RuPtCuAl6 (space group P4mm) by DFT-PBEsol → D(E) averaged from about 0.4 eV below to about 0.4 eV above E_F 0.407 states/eV per atom
Cs2NbClI5 (space group I4mm), Br substitutional on Cl (BrCl), on 1 of 4 sublattice sites by DFT-PBEsol → D(E) averaged from about 0.4 eV below to about 0.4 eV above E_F 0.751 states/eV per atom